DFT results

low-cristobalite SiO2(101) (single-silanol coverage: 4.9 nm⁻²), band of the symmetric Si-C stretch of CH3 bonded to Si (one mode per cell) at the reacting site after the step O-H* + SiMe3(NEt2) → O-SiMe2(NEt2)* + CH4, 1.6 nm² supercell by GGA-PBEsol (remark: not checked against measurements; the product may have lower forms; less sure, as it couples to atoms that were held; rough, from few k-points) → IIR per cell (in-plane, x + y) 16 km/mol
bare Ru(0001), band of the antisymmetric deformation of CH3 bonded to C (2 modes per cell) at the reacting site before the step Et* + H* → C2H6 (earlier: C2H6 dissociates at a bond to H), 1.0 nm² cell by r2SCAN+rVV10 (remark: not checked against measurements) → integrated IR absorption intensity per cell, polarised along the surface normal 0.6 km/mol
saturated AlN(10-10) with one Al–OH bond per topmost Al and one N–H bond per topmost N, band of the O-H stretch of weakly hydrogen-bonded OH bonded to Al (4 modes per cell) at the reacting site before the step O-H* + HfCl4 → O-HfCl3* + HCl, 0.9 nm² supercell by rev-vdW-DF2 (remark: not checked against measurements) → integrated IR absorption intensity per cell, polarised along the surface normal 51 km/mol
hydroxylated α-Al2O3(0001) with a bridging OH density of 15.3 nm⁻², band of the scissor of CH2 bonded to two C (mixed with the antisymmetric deformation of CH3 bonded to C; one mode per cell) at the reacting site after the step O-H* + Si(nPr)Cl3 → O-Si(nPr)Cl2* + HCl, 1.4 nm² supercell by r2SCAN+rVV10 (remark: not checked against measurements; the product may have lower forms) → integrated IR absorption intensity per cell, polarised along the surface normal 0.0 km/mol
Ir(111) with no preadsorbed species, band of the bend of CH bonded to two C and Ir (mixed with the C-C stretch of CH bonded to two C and Ir; bend of CH bonded to two C and Ru; the 3rd highest in wavenumber of 5 such; 2 modes per cell) at the reacting site after the step RuCp2 → Ru(C5H5)* + C5H5*, 1.0 nm² supercell by r2SCAN+rVV10 (remark: not checked against measurements; the product may have lower forms) → integrated IR absorption intensity per cell, polarised along the surface normal 0.2 km/mol
Si(100)-(2×1), with one H on each dimer atom, band of the umbrella of CH3 bonded to C (2 modes per cell) at the reacting site after the step Si-H* + Hf(MeCp)2Me(OMe) → Si-Hf(MeCp)2(OMe)* + CH4, 1.2 nm² cell by GGA-PBEsol (remark: not checked against measurements; the product may have lower forms) → integrated IR absorption intensity per cell, polarised along the surface normal 2.0 km/mol
hydroxylated tetragonal SrTiO3(001), SrO-ended, with 3.3 OH that bridge two Sr and 3.3 lattice OH per nm², band of the bend of OH bonded to two Sr (mixed with the Ti-O stretch of OH bonded to two Sr and Ti; skeletal bend at OH bonded to two Sr and Ti; 5 modes per cell), 1.2 nm² cell by r2SCAN+rVV10 (remark: not checked against measurements; the real surface's full reconstruction is left out) → integrated IR absorption intensity per cell, polarised along the surface normal 0.1 km/mol
β-Si3N4(10-10) with 4.5 NH2 and 4.5 NH per nm², band of the wag of NH2 bonded to Si (mixed with the bend of NH bonded to Hf and Si; motion of the slab's own bonds; the lower in wavenumber of 2 such; one mode per cell) at the reacting site after the step N-H* + HfCl4 → N-HfCl3* + HCl, 1.3 nm² cell by GGA-PBEsol (remark: not checked against measurements; the product may have lower forms) → integrated IR absorption intensity per cell, polarised along the surface normal 5.9 km/mol
hydroxylated m-HfO2(001) with 7.6 bridging OH/nm², band of the Hf-Cl stretch of Cl bonded to Hf (the higher in wavenumber of 2 such; one mode per cell) at the reacting site before the step O-H* + O-HfCl3* → (O)2HfCl2* + HCl (earlier: HfCl4 binds at O-H and loses Cl as HCl; one surface proton had also moved), 1.1 nm² supercell by r2SCAN+rVV10 (remark: not checked against measurements) → integrated IR absorption intensity per cell, polarised along the surface normal 31 km/mol
Mo(110) with no preadsorbed species, band of the symmetric C-H stretch of CH3 bonded to N (one mode per cell) at the reacting site after the step SiMe3(NMe2) → SiMe3* + NMe2*, 1.1 nm² supercell by GGA-PBEsol (remark: not checked against measurements; the product may have lower forms) → integrated IR absorption intensity per cell, polarised along the surface normal 1.5 km/mol
Ge(100)-(2×1), with one OH and one H on each dimer, and every OH on the same side of the row, band of the Ge-O stretch of OH bonded to Ge (4 modes per cell) at the reacting site before the step O-H* + HfCl4 → O-HfCl3* + HCl, 1.3 nm² cell by r2SCAN+rVV10 (remark: not checked against measurements) → integrated IR absorption intensity per cell, polarised along the surface normal 100 km/mol
InGaZnO4 (amorphous, surface OH: 6.9 nm⁻²), band of the Zn-C stretch of CH2 bonded to C and Zn (mixed with the Ga-O stretch of O bonded to Ga, In and Zn; one mode per cell) at the reacting site before the step O-H* + O-ZnEt* → (O)2Zn* + C2H6 (earlier: ZnEt2 binds at O-H and loses Et as C2H6), 1.2 nm² supercell by r2SCAN+rVV10 (remark: not checked against measurements; one small patch, and a learned potential made the glass) → integrated IR absorption intensity per cell, polarised along the surface normal 8.6 km/mol